formula, functional, length of the breaking Pt-P bond in the transition state [Å], "imaginary frequency of the transition state (magnitude, rigid slab) [1/cm]", Bader charge on the adsorbate in the transition state (net) [e], ΔE_ZPE‡ for the forward reaction [eV]
the reaction Pt(PF3)3* → Pt(PF3)2* + PF3* on Si-terminated PtSi(011) (axes b < a < c), rev-vdW-DF2, 2.78, 73, -0.21, -0.03